Computed values

4H-SiC, mercury-on-silicon substitution, 4H polytype, charge +1, spin 3/2, on the hexagonal site of Si, about C3v symmetry, nucleus: Hg with 4 C at 2.18 to 2.19 Å, part of the defect, 2.18 Å from the atom with the most spin
functional: PBEsol on HSE06 geometries
local spin population from Voronoi analysis: 0.285 electrons

NiAl3 (space group Pnma), cementite structure with lattice parameters c < a < b, uniaxial tensile stress in the [010] direction, transverse stresses relaxed
functional: PBEsol
remark: past the first instability in r2SCAN
true stress at 12.5% tensile strain: 13.7 GPa
true stress at 13.8% tensile strain: 13.9 GPa
true stress at 14.4% tensile strain: 13.6 GPa
true stress at 15% tensile strain: 12.8 GPa

p(2×2)-O on Ru(0001) at a quarter monolayer in hcp hollows, band of the skeletal bend at C bonded to three C and Pt (mixed with the skeletal bend at Pt bonded to seven C and two Ru; skeletal bend at CH bonded to two C and Pt; the lower in wavenumber of 2 such; one mode per cell) at the reacting site after the step Pt(MeCp)Me3 → Pt(MeCp)Me2* + Me*, A_cell = 1.0 nm²
functional: r²SCAN+rVV10
remark: the product may have lower forms
relative weight of the specified vibration in the band: 43 %

CHCCHO adsorbed on Rh(100)
functional: r²SCAN+rVV10//rev-vdW-DF2
remark: the same calculation in rev-vdW-DF2 missed its lab check
binding energy to the surface (negative if bound): -4.59 eV
E_f [CH4(g)/H2O(g)/H2(g) reference]: 3.07 eV

Mg at the Σ19 (331)[1-10] symmetric tilt grain boundary in fcc Al, occupying Al lattice sites, 1.15 solutes per nm²
functional: LAK + Landauer transport
remark: the same calculation in r2SCAN missed its lab check on pure metals' clean boundaries; may not be converged
additional specific resistance due to the solute: 0.022 fΩ m²
RA product: 0.404 fΩ m²
electron reflection coefficient R (mean): 35.2 %
ballistic Landauer conductance per unit area: 0.8718 ×10¹⁵ S/m²

non-crystalline In-Ga oxide of metal composition In:Ga = 1:5, Ga atom (bonded to 5 O at 1.82 to 2.03 Å), defect-free quenched configuration #5
functional: LAK on r²SCAN geometries
remark: such values missed their lab check; a learned potential made the glass
⁷¹Ga quadrupolar coupling constant C_Q: -12.4 MHz

gas-phase dissociative electron attachment e⁻ + MnCp(CO)2(N2) → MnCp(CO)(N2)⁻ + CO
functional: r²SCAN-D4//ωB97X-D3(BJ)
remark: not checked against measurements; the double hybrid and the other functionals disagree
reaction threshold energy from thermochemistry at 0 K: 0.89 eV

N at the Σ7 (321)[-111] symmetric tilt grain boundary in bcc W, interstitial, 5.32 solute atoms per nm²
functional: PBEsol + spin-orbit coupling + Landauer transport
remark: the same calculation in r2SCAN missed its lab check on pure metals' clean boundaries; may not be converged
additional specific resistance due to the solute: 0.48 fΩ m²
RA product: 1.76 fΩ m²
electron reflection coefficient R (mean): 57.8 %
ballistic Landauer conductance per unit area: 0.3274 ×10¹⁵ S/m²

gaseous MoPhF5, name: pentafluoro(phenyl)molybdenum
functional: G0W0@ωB97X-D3(BJ)//ωB97X-D3(BJ)
remark: not checked against measurements
binding energy of the occupied level numbered 1 from the HOMO, degenerate sets counted once: 9.9 eV
binding energy of the occupied level numbered 2 from the HOMO, degenerate sets counted once: 10.0 eV
binding energy of the occupied level numbered 3 from the HOMO, degenerate sets counted once: 11.5 eV
binding energy of the occupied level numbered 4 from the HOMO, degenerate sets counted once: 13.0 eV
binding energy of the occupied level numbered 5 from the HOMO, degenerate sets counted once: 13.5 eV
binding energy of the occupied level numbered 6 from the HOMO, degenerate sets counted once: 13.6 eV

hexagonal La2O3 (space group P-3m1), hydrogen-silicon pair (H_i–Si_La), charge -2, atom: O with 3 La at 2.28 to 2.33 Å, 3.5 Å from the defect
functional: PBEsol ΔSCF on r²SCAN geometries
remark: such values missed their lab check
ΔEB(O 1s) relative to the same site in the perfect lattice: -0.60 eV
O 1s XPS chemical shift vs. the mean of all oxygen sites in the defect-free crystal: -0.47 eV

non-crystalline Ga-Zn oxide of metal composition Ga:Zn = 1:2, Ga atom (bonded to 4 O; 3.05 Å from the defect) at an O vacancy with one H 3.9 Å away (charge -1; as H on metal; the missing O was bonded to 1 Ga and 3 Zn; the metals nearest to the vacant site are Zn at 1.5 Å, Zn at 1.6 Å, Zn at 1.8 Å, Zn at 2.0 Å and Zn at 3.3 Å)
functional: r²SCAN
remark: such values missed their lab check; a learned potential made the glass; metals trap two of the electrons, and in HSE06 such forms are almost never as stable as charge +1
⁷¹Ga quadrupolar coupling constant C_Q: 17.5 MHz
quadrupolar asymmetry parameter ηQ: 0.68

gaseous Ni(C12H15N2Si)2 (C12H15N2Si has SMILES C[Si](C)(C)[N-]c1cccc2cccnc12), corresponding to the crystal of space group C2/c with a primitive cell of 4 formula units
functional: r²SCAN on an unrelaxed geometry taken from a crystal
E(S = 0) − E(S = 1): 110 kJ mol⁻¹

InP (F-43m) at a substitutional Sc doping level of 6.1×10²⁰ cm⁻³ (In-site dopant fraction x = 3.12%), periodically arranged neutral impurities, cell dimensions from r2SCAN+rVV10 for the undoped crystal, no spin-orbit interaction
functional: r²SCAN
remark: the same calculation in HSE06 missed its lab check
calculated doping-induced band gap change between the host-like band edges: 0.133 eV

α-cristobalite SiO2(101) slab with 4.9 single Si–OH groups per square nanometer of surface, reaction O-SiH2(NHtBu)* + N2O → O-SiH(NHtBu)(OH)* + N2 (oxidant's insertion; following O-H* + SiH2(NHtBu)2 → O-SiH2(NHtBu)* + tBuNH2; the grafted Si is bonded to one O of the surface), lateral cell size 1.63 nm²
functional: HSE06-D3(BJ)//r²SCAN+rVV10
calculated HOMO–LUMO gap of the thin slab before reaction (including surface states): 6.10 eV
E_HOMO (slab, vs. vacuum, before reaction): -7.13 eV
pre-reaction slab LUMO (vs. vacuum): -1.03 eV
calculated thin-slab Eg at the TS including surface states: 3.64 eV
calculated energy gap of the reacted thin slab including surface states once any gaseous product has left: 6.20 eV
highest occupied orbital energy E_HOMO of the reacted slab (vacuum level at zero, any gaseous product desorbed): -7.26 eV

Si0.5Ge0.5(100)-(2×1), with one Cl on each dimer atom, etch step (*Ge)2GeCl2 + HCl(g) → (*Ge)GeCl3 + *GeH (HCl breaking the Ge-Ge back bond; once the site has reacted with 1 HCl), at the Ge that starts bonded to Cl at 2.17, Cl at 2.18, Ge at 2.45 and Ge at 2.46 Å, whose 2.46 Å bond breaks, 1.22 nm² cell
functional: HSE06-D3(BJ)//r²SCAN+rVV10 with a ωB97M-V cluster correction
remark: not checked against measurements; includes the strain of a crowded layer; one random arrangement of the alloy
ΔE_ads prior to reaction (< 0 when bound): -0.18 eV
relative energy of the product (separated reactants = 0): -0.16 eV

body-centered cubic Ta, diffusion of tantalum-site vanadium via tantalum vacancies, path: the lowest for long-range travel
functional: PBEsol
remark: a rival form or path lies close; this method missed its lab check
migration volume (positive if pressure raises the barrier): 1.7 Å3
minimum ∂Em/∂ε_biax over orientations, (110) plane, tensile strain positive: -35 meV/%
maximum ∂Em/∂ε_biax over orientations, (110) plane, tensile strain positive: -7 meV/%
slope of the hopping barrier versus tensile strain for uniaxial loading along [100]: -6 meV/%

perovskite-phase CaTiO3 with La occupying 1 of the Ca sites and Sc occupying 1 of the Ti sites in 8 formula units, single stress-free SQS cell, P1, axes apc ≤ bpc ≤ cpc
functional: PBEsol
remark: the same calculation in r2SCAN+rVV10 missed its lab check; the perovskite cell's tilts and polarity may come from its cation order; functionals disagree on how polar it is; the cell is polar, so this may be a frozen ferroelectric's response
frequency of the soft mode polarized along a: 53 cm⁻¹
soft-mode frequency along the b axis: 53 cm⁻¹
c-axis soft-mode frequency: 103 cm⁻¹
ratio of the soft-mode dielectric strength to the ionic permittivity along a: 0.56
fraction of the b-axis ionic permittivity due to the soft mode: 0.12
relative contribution of the soft mode to the lattice dielectric constant along c: 0.23

pristine Cu(100), Si atom (in C6H16NSi; bonded to 2 H and N, and to 4 Cu of the surface) of reacted SiH3(NiPr2) (split into C6H16NSi (on Cu) and H (on Cu)), at a coverage of 0.99/nm²
functional: r²SCAN ΔSCF on r²SCAN+rVV10 geometries
remark: not checked against measurements; other products may be lower
vacuum-referenced Si 2p3/2 BE shift (adsorbate-free substrate's work function added) from the gas-phase SiH3(NiPr2) value for Si with bonds to 3 H and N: -1.69 eV
initial-state part of the Si 2p3/2 shift (relative to Si bonded to 3 H and N in gaseous SiH3(NiPr2), after adding the adsorbate-free surface's work function): 1.48 eV
final-state (screening) part of the Si 2p3/2 shift (relative to Si bonded to 3 H and N in gaseous SiH3(NiPr2), after adding the adsorbate-free surface's work function): -3.17 eV

ZrSi2 (space group Cmcm), added Ga atom, on a Si site, having kicked out the Si atom
functional: r²SCAN
Bader charge on Ga: -0.28 e
atomic magnetic moment of gallium: 0 μ_B
V_rel: 16.5 Å3
minimum Ga-Si distance: 2.35 Å
minimum Ga-Zr distance: 2.66 Å

gaseous GaMe3(NCMe), name: (acetonitrile)trimethylgallium
functional: binary-encounter-Bethe (BEB) theory on Hartree-Fock orbitals with an ωB97M-V threshold
remark: this method missed its lab check
maximum total electron-impact ionization cross section: 18.9 Å²

ordered Hf0.5Zr0.5O2 (space group Pc), titanium-aluminum pair (Ti_Hf–Al_Hf), atomically ordered alloy, global-minimum geometry for each charge state q
functional: HSE06
remark: the pair may not be bound; the supercell may bias an open shell's anisotropy; not checked against measurements
lowest principal value of the defect elastic dipole, q = -3, Fermi energy at the valence-band maximum (expansion positive): -0.7 eV
middle eigenvalue of the elastic dipole tensor, charge state -3, EF at the valence band maximum (positive for lattice expansion): 2.8 eV
highest elastic dipole principal value for the defect with charge -3, Fermi level at the top of the valence band (expansion positive): 11.0 eV

Si dangling bond back-bonded to two Si and one O near the HfO2/Si(001) interface, 0.6 Å into the Si from interface 2, the lower (001) face of Si against HfO2, total charge 0, reaction: among the atoms of Si-F + H2O, a step that breaks Si-F, Hf-O, O-Hf, Hf-O and O-H and forms Si-O, O-Hf, O-H, Hf-F and Hf-O
functional: r²SCAN
remark: one path at one site in one model; an end point may not be fully relaxed; the products have a lower arrangement; not checked against measurements
reaction energy ΔEr (EFS − EIS): 1.39 eV

glassy Zr2Al2O7, reaction Zr-O + NH3 → Zr-NH2 + H-O of one molecule with one Zr-O bond, for one 2.02 Å bond chosen as representative, with 7 O around the Zr under attack and 1 Al plus 2 Zr around the leaving O, at 106° and 121° to the bond
functional: transition-state theory on r²SCAN+rVV10
remark: not checked against measurements; a learned potential made the glass; other bonds change too; may be several orders of magnitude too high; the search is unsure in glasses with a metal; includes the molecule's move from another atom, where it may react more easily; the attacked bond doesn't fully break; no tunnelling or back reaction
decadic logarithm of the rate coefficient in s⁻¹ for a molecule in the site neighbouring the bond at 25 °C: 7.9

(0001)-oriented β-Si3N4 with 6.0 NH2 and 6.0 NH surface species per nm², band of the N-H stretch of weakly hydrogen-bonded NH bonded to Ru and Si (one mode per cell) at the reacting site after the step N-H* + RuCp2 → N-Ru(C5H5)* + CpH, A_cell = 1.5 nm²
functional: HSE06-D3(BJ)
remark: the product may have lower forms
mean internuclear distance r of the bonds taking part in the stretch: 1.008 Å

vanadium in place of an ruthenium atom in amorphous Ru50Zr50, mean value over the sites sampled
functional: RPBE on r²SCAN geometries
remark: not checked against measurements; a learned potential made the glass
E_sub (vs. bulk V and bulk Ru): 0.83 eV

initially bare α-Al2O3(1-102), after replacing 4.1 O per nm² by S, A = 1.22 nm² per surface cell
functional: r²SCAN+rVV10
remark: from a provisional projection
mean ICOHP for S-Al pairs where the added S binds to 2 Al: -5.97 eV
mean ICOBI per S–Al bond, added S with 2 Al neighbours: 0.77

(2×2)-O/Ir(111), 0.25 ML in fcc hollow sites, band of the skeletal bend at C bonded to three C and Ru (mixed with the skeletal bend at CH bonded to two C and Ru; the 3rd highest in wavenumber of 4 such; 2 modes per cell) at the reacting site after the step Ru(EtCp)2 → C14H17Ru* + H* (Ru(EtCp)2 dissociates at a C-H bond of an ethyl's CH3), A_cell = 1.0 nm²
functional: PBEsol
remark: not checked against measurements; the product may have lower forms
infrared intensity per cell for polarization perpendicular to the surface: 1.5 km/mol

gas-phase reaction of IrH(PF3)3 with CH3OH giving the oxidative-addition product IrH2(CH3O)(PF3)3
functional: transition-state theory with Eckart tunneling on ωB97M-V//ωB97X-D3(BJ)
remark: this method missed its lab check on rates; in ωB97M-V at 300 °C it's limited by the product's own Gibbs energy, so only an upper bound; a species has a lower, rearranged form; needs a change of spin, so may be far slower; may be far slower at low pressure; a path in another spin may be far faster; strong spin-orbit coupling is left out; a species is a high-lying triplet, not what would really form
singlet-channel log₁₀[k∞(100 °C)/(cm³ molecule⁻¹ s⁻¹)]: -50.7
singlet-channel log₁₀[k∞(200 °C)/(cm³ molecule⁻¹ s⁻¹)]: -42.8
singlet-channel log₁₀[k∞(300 °C)/(cm³ molecule⁻¹ s⁻¹)]: -37.7
singlet-channel log₁₀[k∞(400 °C)/(cm³ molecule⁻¹ s⁻¹)]: -34.0

intermediate local minimum on the gas-phase silylation path from RhCl(PF3)2 + SiHCl3 to Rh(SiCl3)(PF3)2 + HCl, singlet spin state, its reacting bonds limited to the old rhodium–chlorine and the new rhodium–silicon
functional: ωB97X-D3(BJ)
H-Cl internuclear distance for the bond formed in going from reactants to products: 3.84 Å
Mayer bond index of the H-Cl bond that the reaction creates: 0.04

gallium interstitial close to the amorphous HfO2/amorphous In3GaZn2O8 interface, 3.5 Å into the amorphous HfO2 from interface 1, bonded to 5 O at charge +3, bonded to 1 Hf + 3 O at charge +1
functional: TASK
remark: one site in one model; shallow levels aren't counted
stable charge state across the a-In3GaZn2O8 band gap: 3 e

bare CoSi2(111), ending in a Si-Co-Si trilayer, Cl atom (bonded to Ta, and to Si of the surface; one of 2 alike) of intact adsorbed TaCl5, coverage 0.91 per nm²
functional: RPBE ΔSCF on r²SCAN+rVV10 geometries
remark: not checked against measurements; at best metastable, as a reacted form is lower
ΔEB(Cl 2p3/2) + Φ(adsorbate-free surface), relative to the average over 5 Cl bonded to Ta in gaseous TaCl5: -1.85 eV

AlN, vacancy-scandium pair (V_Al–Sc_Al), charge -2, spin 1/2, about C1 symmetry, nucleus: Al with 4 N at 1.87 to 1.90 Å, 1.87 Å from the atom with the most spin, the higher in isotropic coupling's size of 2 such
functional: PBEsol on HSE06 geometries
²⁷Al quadrupolar coupling constant: 3.77 MHz
local spin population from Voronoi analysis: 0.003 electrons